| compound | system | method | remark | electronic energy of the fifth transition state relative to the separated reactants (Ge-O forms, O-O breaks and 3 H transfers) [kJ/mol] |
|---|---|---|---|---|
| the aqueous oxidation of the Ge-Si bond of Ge(OH)F2-SiH3 (a cluster model of SiGe) by H2O2 | 3 further explicit waters, etchant at 1 mol/L, multistep oxidation | ωB97M-V/SMD//B3LYP-D4 | this method missed its lab check; probably too high, as this functional overestimates saddles with a long O-O bond | -4.4 |